Calculated properties

monoclinic Be1 Cd11 Hg12 O24 (C2/m) by r2SCANh → net magnetization 0.00 Bohr magnetons per atom
monoclinic Cu1 Rh1 Te4 (P2/m) by r2SCAN+rVV10 → net magnetization 0.00 Bohr magnetons per atom
trigonal Mg1 O5 Zn4 (P3m1) by HSE06 → net magnetization 0.00 Bohr magnetons per atom
triclinic K2 S3 Si1 (P-1) by HSE06 → net magnetization 0.00 Bohr magnetons per atom